DFT results

compound  space group  system  theory  remark  result
bare Rh(111) facet  -  reaction WF6 → WF5* + F* (dissociative adsorption), 0.99 nm² simulation cell  r2SCAN+rVV10  this method missed its lab check on barriers; r2SCAN+rVV10's magnetism here may be an artefact; the saddle covers only part of the step; the saddle may be that of another motion  Ea from the adsorbed state 0.31 eV; transition state energy with respect to the isolated reactants -0.39 eV; reverse activation energy 0.02 eV; overall reaction barrier, maximum energy rise from any state to a subsequent state 0.31 eV
amorphous indium-zinc oxide (5:1 In:Zn)  -  O atom (bonded to 3 In; 2.82 Å from the defect) at two interstitial H from a split H2 (charge 0; as one H on metal and a hydroxyl; the metals nearest to either H are In at 1.8 Å, Zn at 2.3 Å, In at 2.6 Å, In at 2.8 Å and In at 3.2 Å)  HSE06 on r2SCAN geometries  such values missed their lab check; a learned potential made the glass  nuclear quadrupole coupling constant C_Q of ¹⁷O 5.03 MHz
bare TiN(100)  -  reaction H2O → OH* + H* (dissociative adsorption), 1.16 nm² cell  rev-vdW-DF2//r2SCAN+rVV10  r2SCAN+rVV10 missed its lab check on barriers; its electronic state is in doubt  Ea from the adsorbed state 0.42 eV; transition state energy with respect to the isolated reactants -0.19 eV; reverse activation energy 0.21 eV
amorphous Ga-Zn oxide (Ga:Zn = 1:2)  -  H atom (neighbours Ga at 1.64 Å (which has 4 O), Zn at 1.73 Å (4 O); nearest O at 2.48 and 2.54 Å) at an O vacancy with one H 2.9 Å away (charge 0; as H on metal; the missing O was bonded to 1 Ga and 3 Zn; the metals nearest to the vacant site are Zn at 1.7 Å, Zn at 1.9 Å, Ga at 3.4 Å, Zn at 3.4 Å and Ga at 3.6 Å)  r2SCAN  a learned potential made the glass; this form is never the stable one in HSE06  local s spin magnetization inside the PAW sphere 0.003 electrons
reaction of ZrHCl3 with H2 to form ZrH2Cl2 and HCl in the gas phase  -  -  collision-limit rate theory on ωB97M-V//ωB97X-D3(BJ)  this method missed its lab check on rates; no saddle was found, and the real rate may be far lower  upper bound on log10 k_HPL at 100 °C (k in cm³/molecule/s) -35.3; upper bound on log10 k_HPL at 200 °C (k in cm³/molecule/s) -29.4; upper bound on log10 k_HPL at 300 °C (k in cm³/molecule/s) -25.6; upper bound on log10 k_HPL at 400 °C (k in cm³/molecule/s) -22.9
2-atom niobium cluster on an unsupported MoS2 monolayer with one out of 16 upper-layer S atoms missing  -  most stable configuration found, no reaction with the surface  HSE06+D3(BJ)//r2SCAN+rVV10  the same calculation in r2SCAN+rVV10 missed its lab check; each separated part has a vacancy of its own; rests on an intact structure that is metastable against reacting with the surface; the flat form isn't level  binding energy per atom relative to isolated adatoms (positive = bound) -0.68 eV; detachment energy of one atom to an isolated adatom -1.36 eV
Si2N2O  Cmc21  interstitial Cl, in the lowest form on its migration path  HSE06  not checked against measurements  lowest principal value of the force dipole tensor at defect charge q = +1, Fermi level at the top of the valence band (positive when it dilates the crystal) 3.2 eV; intermediate principal component of the defect elastic dipole in charge state +1, Fermi energy at the valence-band maximum, positive for a defect that expands the host 5.5 eV; largest principal elastic dipole component, q = +1, Fermi level referenced to and set at the VBM (positive sign for lattice dilation) 6.7 eV
elementary step MoO2Cl2* → MoO2Cl* + Cl* on NH-covered Mo(321) with 12.6 preadsorbed NH per nm²  -  periodic surface cell of 1.11 square nanometres  harmonic transition-state theory on RPBE//rev-vdW-DF2  the saddle has no imaginary mode on a rigid slab; may be too fast, as any rise to the separated fragments isn't counted  log10(reaction probability per collision from the gas) at 300 °C, site blocking by the layer ignored 0.0
hydroxylated monoclinic ZrO2 (-111) facet with 4.5 μ-OH groups per nm²  -  Hf atom (in C4H12HfN2; bonded to 2 N, and to 4 O of the surface) of the adsorbed product of the step O-H* + O-Hf(NMe2)3* → (O)2Hf(NMe2)2* + HNMe2 (earlier: Hf(NMe2)4 binds at O-H and loses NMe2 as HNMe2), adsorbed at an areal density of 0.75/nm²  HSE06 ΔSCF on r2SCAN+rVV10 geometries  not checked against measurements; the product may have lower forms; less sure for a transition metal in a compound  ΔEb(Hf 4f7/2) with respect to Hf with 4 N nearest neighbors in gaseous Hf[N(CH3)2]4 -0.29 eV
amorphous indium-gallium oxide (1:5 In:Ga)  -  12 O atoms (those within 4 Å of the defect) at an O vacancy (charge +2; the missing O was bonded to 1 In and 2 Ga; nearest metals Ga at 2.1 Å, Ga at 2.3 Å, In at 2.4 Å, Ga at 3.1 Å and Ga at 3.2 Å)  r2SCAN  not checked against measurements; a learned potential made the glass; includes a lasting rearrangement of the glass; without the cell's charged background, about 0.2 eV higher per unit of positive charge  mean O 1s ΔBE (initial state, same atoms, defective minus defect-free) 0.11 eV
amorphous Al2O3 on amorphous In3GaZn2O8  -  In atom (bonded to 5 O at 2.03 to 2.25 Å; 3.2 Å from the defect's centre; 5.1 Å into the amorphous In3GaZn2O8 from the interface) at an O vacancy with added 2 H (charge +4; 2.3 Å into the amorphous In3GaZn2O8 from the interface) in a stack  PBEsol ΔSCF on HSE06 geometries  atoms' shifts narrowly missed their lab check; one small model of the interface; includes a wider rearrangement of the stack; an unsure alignment; the passivant doesn't stay bonded at the defect; the defect has rebonded away from its first site  ΔBE (In 3d, same atom, with defect minus without) 1.05 eV; In 3d core-level shift in the initial-state approximation, with respect to the same atom in the absence of the defect 1.05 eV; contribution of final-state screening to the indium 3d XPS shift compared with the same atom without the defect 0.00 eV
SH,H-co-terminated Ge(100)-(2×1), one SH and one H per dimer, with same-side placement of every SH in the row  -  etch step (*Ge)2(*GeH)Ge(SH) + HF(g) + HF(g) → (*Ge)2(*GeH)GeF + HF(g) + H2S(g) (HF replacing SH, with a second HF as the proton's relay), site Ge starting with bonds to S at 2.26 Å and to Ge at 2.45, 2.46, 2.50 Å, 1.28 nm² cell  transition-state theory on rev-vdW-DF2//r2SCAN+rVV10  r2SCAN+rVV10 missed its lab check on barriers; the products lie above the transition state  log10 of the kinetic constant in s⁻¹ for the adsorbed molecule passing over the barrier at 25 °C -0.5; log10 of the kinetic constant in s⁻¹ for the adsorbed molecule passing over the barrier at 250 °C 4.9; log10 of the kinetic constant in s⁻¹ for the adsorbed molecule passing over the barrier at 600 °C 7.8
a-HfO2 with OH coverage of 6.7 nm⁻²  -  O atom (bonded to C; one of 2 alike) of intact adsorbed Co(CO)3(NO), adsorbed at an areal density of 0.84/nm²  r2SCAN ΔSCF on r2SCAN+rVV10 geometries  its lab check passed, but had no case like this; one small patch, and a learned potential made the glass  initial-state contribution to the O 1s core-level shift relative to the substrate peak 3.83 eV
Ru(0001)-p(2×2)-O (θ = 1/4, hcp sites)  -  Ti atom (in Br3Ti; bonded to 3 Br, and to O and 2 Ru of the surface) of reacted TiBr4 (split into Br3Ti (on O and Ru) and Br (on Ru)), adsorbed at an areal density of 0.99/nm²  RPBE ΔSCF on r2SCAN+rVV10 geometries  not checked against measurements; other products may be lower; less sure for a transition metal in a compound  Ti 2p3/2 BE shift from Ti with 4 bonded Br neighbors in TiBr4 vapor (WF of the adsorbate-free surface added) -3.67 eV
Al2SbAs  P-4m2  P on Sb's site, an ordered alloy  r2SCAN+rVV10 with HSE06 band edges  -  only stable charge state 0.00 e
amorphous In-Ga-Zn-O (In:Ga:Zn = 3:1:2)  -  Ga atom (bonded to 5 O; 2.95 Å from the defect) at interstitial H (charge +1; as a hydroxyl; nearest metals Zn at 2.5 Å, In at 2.5 Å, In at 2.8 Å, In at 2.9 Å and Ga at 2.9 Å)  r2SCAN  not checked against measurements; a learned potential made the glass; without the cell's charged background, about 0.2 eV higher per unit of positive charge; with the core hole its sign may differ  initial-state ΔBE(Ga 1s) vs. the Ga mean in the defect-free film 0.11 eV; Ga 1s binding energy shift without final-state effects, relative to the same atom in the absence of the defect 0.04 eV